r²SCAN+rVV10 run on ZrV2S2Se4 (space group C2, No. 5) finished: average volume per atom = 21 Å³/atom
rVV10 run on SrGe2Br3Cl3 (space group Cm, No. 8) finished: harmonic average of the effective mass of holes over crystal directions = 1.243 m_0, largest normal-mode wavenumber at the simulation cell's Brillouin-zone center = 199.5 1/cm
GGA-PBEsol run on ordered AgCdI1.5Cl1.5 (space group Cm, No. 8) finished: E_form = -0.7 eV atom⁻¹
GGA-PBEsol run on Cu4Hg2SiGeS8 (space group Pm), -1% uniaxial strain along [100] finished: computed minimum vertical band gap = 0.311 eV
SevenNet-l3i5 (machine-learned potential) run on Pd3PtAg2Ga2 (space group I4mm) finished: E_form = -0.5 eV atom⁻¹
r²SCAN run on Sn4Ge7Si (space group P3m1, No. 156) finished: E_form = 0.1 eV atom⁻¹
r²SCAN run on B2 PdCu (space group Pm-3m) finished: electronic density of states near the Fermi level (within about 0.2 eV) = 0.819 states/eV per atom, Fermi-surface average of vF = 3.448 10⁵ m/s
GGA-PBEsol run on Ba2InO3Br (space group P4/nmm, No. 129), (001) biaxial strain, ε = -2% finished: E_strain = 7.588 meV per atom, mean in-plane stress (negative in compression) = -3.141 GPa
r²SCAN run on Mo4Rh (space group R-3m) finished: phonon-limited in-plane resistivity ρab at 300 K = 44.42 μΩ-cm, phonon-limited resistivity along the c axis at 300 K = 28.96 μΩ-cm, electron-phonon interaction constant lambda = 0.974, electronic mean free path at T = 300 K = 2.706 nm
vdW-DF run on Sr2ZrMnO6 (strontium zirconium manganese oxide) (space group Fm-3m, No. 225) (remark: not the ground state) finished: largest single-site spin moment (m_max) = 2.648 μ_B
HISS run on ZnSc2SeS3 (space group Cm, No. 8) finished: computed minimum vertical band gap = 3.590 eV
r²SCAN+rVV10+SOC run on WMo2Se2Te4 (space group P3m1), +2% biaxial strain in the (0001) plane, other dimensions held finished: E_strain = 10.54 meV per atom, mean in-plane stress (negative in compression) = 3.292 GPa
LDA run on intermetallic TiOs2Pb (space group Fm-3m, No. 225) finished: lowest q = 0 optical phonon frequency ν_opt (minus sign if imaginary) = 160.7 1/cm
r²SCAN run on In3P2As (space group Imm2) finished: electron band mass = 0.05 m_0
PBEsol+D3(BJ) run on LiBeAs (lithium beryllium arsenide) (space group P6_3mc, No. 186) finished: computed band gap = 1.3 eV
GGA-PBEsol run on intermetallic ReIn (space group P6/mmm, No. 191) finished: E_form = 0.4 eV atom⁻¹
WC+SOC run on In2Se (indium(I) selenide) (space group P-3m1, No. 164) finished: computed band gap = 0.0 eV
GGA-PBEsol run on Rh5Sn (space group Cmmm) finished: electronic density of states near the Fermi level (within about 0.2 eV) = 1.221 states/eV per atom, G_Hill = 108.0 GPa, E_Hill = 283.1 GPa, Voigt-Reuss-Hill Poisson ratio ν_VRH = 0.311, longitudinal acoustic velocity (polycrystalline average) = 5.691 km s⁻¹, polycrystalline shear wave velocity = 2.980 km s⁻¹
vdW-DF3-opt2 run on intermetallic VSn (space group R-3m, No. 166) finished: average volume per atom = 18 Å³/atom
HSE run on FePt2Sb (space group I4/mmm) (remark: doubtful: it relaxed to a cell whose proportions differ from the given one's by over 8%) finished: electronic density of states near the Fermi level (within about 0.2 eV) = 0.462 states/eV per atom, spin polarisation of the electronic states near the Fermi level = -47.36 %, largest single-site spin moment (m_max) = 3.540 μ_B
HSE run on PtNiAgAl3 (space group P4mm) finished: incompressibility = 142 GPa
MACE-MPA-0 (machine-learned potential) run on ordered Sn0.5Ge0.25Si0.25 (space group P-4m2, No. 115) finished: G_Hill = 23.58 GPa, E_Hill = 62.81 GPa, c11 = 97.87 GPa, c12 = 38.21 GPa, c13 = 51.07 GPa, c33 = 83.30 GPa
HISS run on Ta2CdCl6 (space group C2/m), on the lattice of V2CdCl6 finished: computed band gap = 0.0 eV
r²SCAN run on Hg7S2Se3Te2 (space group R3m, No. 160) (remark: without LO-TO splitting) finished: highest optical phonon frequency at Γ = 253 1/cm
LDA run on O (oxygen) (space group Cmcm, No. 63), at p = 1.5 GPa finished: lowest q = 0 optical phonon frequency ν_opt (minus sign if imaginary) = 139.6 1/cm
AM05 run on La3In2 (space group I4/mmm) finished: E_form = -0.4 eV atom⁻¹
DD-r²SCANH+SOC run on Hf2TiO6 (hafnium titanium oxide) (space group P-3m1, No. 164) finished: computed band gap = 4.6 eV
HSE12 run on intermetallic NbRhCu4 (space group F-43m, No. 216), at p = 9 GPa finished: computed band gap = 0.0 eV
GGA-PBEsol run on intermetallic CaYCuAg (space group F-43m, No. 216) finished: intrinsic resistivity at 300 K = 17 μΩ-cm
HISS run on CdPtSn2O6 (cadmium platinum tin oxide) (space group Cmmm, No. 65), at p = 3 GPa finished: average volume per atom = 12 Å³/atom
PET-OMat-S (machine-learned potential) run on LaTi2InC (space group P4/mmm), on the lattice of LaTi2AlC finished: lowest q = 0 optical phonon frequency ν_opt (minus sign if imaginary) = -27.59 1/cm
r²SCAN+D4 run on Ca2LiO2Br (space group R-3m, No. 166) finished: static relative permittivity = 8